DFT results

PBEsol (partly with r2SCAN force constants) + T-matrix run on diamond (C), substitutional Ir atom, charge state +1 (remark: not checked against measurements; from a small supercell, whose images affect the defect strongly) finished: resonant frequency of phonon–defect scattering = 4.8 THz
r2SCAN + T-matrix run on diamond cubic Si [Fd3̄m], N interstitial, neutral charge state with 1 unpaired electron (remark: not checked against measurements; leaves out scattering by the defect's spin or reorientation) finished: resonant frequency of phonon–defect scattering = 3.4 THz
HSE06 (partly with r2SCAN force constants) + T-matrix run on cassiterite (SnO₂), vacancy on the O sublattice, neutral charge state (remark: not checked against measurements; a lower structure may have been missed; this charge state may not be the stable one) finished: resonant frequency of phonon–defect scattering = 1.8 THz
HSE06 (partly with r2SCAN force constants) + T-matrix run on BN [F4̄3m], F substitutional on N, charge state +2 (remark: not checked against measurements; the defect's scattering is probably a little low; a weak resonance can come from the cell's size) finished: resonant frequency of phonon–defect scattering = 5.9 THz
r2SCAN + T-matrix run on 4H-SiC, Ga substitutional on C, polytype 4H, C h-site, defect charge +2, spin 2S = 3 (remark: not checked against measurements; the defect's scattering is probably a little low; a weak resonance can come from the cell's size; leaves out scattering by the defect's spin or reorientation) finished: resonant frequency of phonon–defect scattering = 4.2 THz
HSE06 (partly with r2SCAN force constants) + T-matrix run on zinc-blende InP [F4̄3m], O interstitial, neutral charge state (remark: not checked against measurements; rough, as an atom is too loosely held to be harmonic) finished: resonant frequency of phonon–defect scattering = 0.97 THz
PBEsol (partly with r2SCAN force constants) + T-matrix run on zinc-blende GeSi [F-43m], interstitial Ni, ordered model, neutral (remark: not checked against measurements; the real, disordered material conducts heat much less well; rough, as an atom is too loosely held to be harmonic) finished: resonant frequency of phonon–defect scattering = 1.6 THz
HSE06 (partly with r2SCAN force constants) + T-matrix run on zinc-blende BP [F-43m], Co on B's site, charge +1, 1 unpaired electron (remark: not checked against measurements; leaves out scattering by the defect's spin or reorientation; rough, as its spin state depends on the k-points) finished: resonant frequency of phonon–defect scattering = 3.1 THz
PBEsol (partly with r2SCAN force constants) + T-matrix run on w-AlN, Ru substitutional on Al, charge state +1 (remark: not checked against measurements; the defect's scattering is probably a little low; a weak resonance can come from the cell's size; from a small supercell, whose images affect the defect strongly) finished: resonant frequency of phonon–defect scattering = 2.6 THz
PBEsol (partly with r2SCAN force constants) + T-matrix run on diamond-cubic Ge [Fd3̄m], Al interstitial, charge state +1 (remark: not checked against measurements; from a small supercell, whose images affect the defect strongly; the host's gap nearly or wholly closes in this functional) finished: resonant frequency of phonon–defect scattering = 4.0 THz
r2SCAN + T-matrix run on wurtzite BeO [P63mc], Cl on O's site, charge +1 (remark: not checked against measurements; the defect's scattering is probably a little low; a weak resonance can come from the cell's size) finished: resonant frequency of phonon–defect scattering = 7.6 THz
r2SCAN + T-matrix run on B1 MgO, Ge substitutional on Mg, neutral charge state (remark: not checked against measurements) finished: resonant frequency of phonon–defect scattering = 4.3 THz
HSE06 (partly with r2SCAN force constants) + T-matrix run on B4 ZnO, La substitutional on Zn, charge state +1 (remark: not checked against measurements; the defect's scattering is probably a little low; a weak resonance can come from the cell's size) finished: resonant frequency of phonon–defect scattering = 1.7 THz
HSE06 (partly with r2SCAN force constants) + T-matrix run on ZnInGaO₄ [R3m], Nb substitutional on Zn, ordered approximant, net defect charge +3 e (remark: not checked against measurements; the defect's scattering is probably a little low; a weak resonance can come from the cell's size; the real, disordered material conducts heat much less well) finished: resonant frequency of phonon–defect scattering = 1.9 THz
HSE06 (partly with r2SCAN force constants) + T-matrix run on zinc-blende AlP, Sn substitutional on P, charge state -1 (remark: not checked against measurements; the defect's scattering is probably a little low; a weak resonance can come from the cell's size) finished: resonant frequency of phonon–defect scattering = 2.4 THz
PBEsol (partly with r2SCAN force constants) + T-matrix run on zinc-blende AlAs, N substitutional on As, neutral charge state (remark: not checked against measurements) finished: resonant frequency of phonon–defect scattering = 4.2 THz
r2SCAN + T-matrix run on zinc-blende GaAs [F-43m], interstitial Cu, charge +1 (remark: not checked against measurements; the defect's scattering is probably a little low; a weak resonance can come from the cell's size; rough, as an atom is too loosely held to be harmonic) finished: resonant frequency of phonon–defect scattering = 1.0 THz
r2SCAN + T-matrix run on corundum-type Ga₂O₃, Ge substitutional on Ga, charge state +1 (remark: not checked against measurements; the defect's scattering is probably a little low; a weak resonance can come from the cell's size) finished: resonant frequency of phonon–defect scattering = 3.6 THz
r2SCAN + T-matrix run on α-Al₂O₃, In substitutional on Al, q = -2, with off-site relaxation of the indium atom (remark: not checked against measurements; the defect's scattering is probably a little low; a weak resonance can come from the cell's size) finished: resonant frequency of phonon–defect scattering = 3.3 THz
HSE06 (partly with r2SCAN force constants) + T-matrix run on wurtzite GaN, Ir substitutional on Ga, charge state +2 (remark: not checked against measurements; the defect's scattering is probably a little low; a weak resonance can come from the cell's size; from a small supercell, whose images affect the defect strongly) finished: resonant frequency of phonon–defect scattering = 2.6 THz
r2SCAN + T-matrix run on cubic BAs [F4̄3m], Ru substitutional on B, charge state +1 (remark: not checked against measurements) finished: resonant frequency of phonon–defect scattering = 3.1 THz
r2SCAN + T-matrix run on rutile GeO₂ [P4₂/mnm], Hf substitutional on Ge, neutral charge state (remark: not checked against measurements) finished: resonant frequency of phonon–defect scattering = 2.0 THz
PBEsol (partly with r2SCAN force constants) + T-matrix run on β-Si₃N₄, Pt substitutional on Si, q = -4, with off-site relaxation of the platinum atom (remark: not checked against measurements; the defect's scattering is probably a little low; a weak resonance can come from the cell's size; this method makes the pure crystal's conductivity far too high) finished: resonant frequency of phonon–defect scattering = 2.3 THz